Computed values

| Crystal | Case | Theory | Remark | Oxygen-17 quadrupolar coupling C_Q [MHz] |
|---|---|---|---|---|
| Ga-Zn-O in the amorphous phase (Ga:Zn at. ratio 1:5) | O atom (bonded to 1 Ga and 2 Zn; 3.76 Å from the defect) at interstitial H (charge -1; as H on metal; nearest metals Zn at 1.6 Å, Zn at 1.7 Å, Zn at 3.2 Å, Zn at 3.2 Å and Zn at 3.2 Å) | LAK on r2SCAN geometries | such values missed their lab check; a learned potential made the glass; usually not the lowest form at this charge | 4.34 |
| amorphous oxide with a metal composition of In:Ga:Zn = 1:1:2 | O atom (bonded to 2 Ga and 2 Zn at 1.86 to 2.18 Å), quenched sample no. 3, free of defects | LAK on r2SCAN geometries | such values missed their lab check; a learned potential made the glass | -2.59 |